## Hf3Cu4Ge2 (space group P-62m), neutral Cu vacancy defect (VCu), site 1a at 0 0 0, Cu-rich
DFT (r2SCAN) results
defect formation energy without geometry optimisation: 1.46 eV
total moment difference (final − initial): 0.0 μ_B

## gallium monoarsenide, In–Si defect pair (InGa–SiAs)
hybrid DFT (HSE06) results
remark: In_Ga–Si_As(0) may not be converged
acceptor level (-1/0) above Ev: 0.11 eV
acceptor level (-1/0) below Ec: 1.24 eV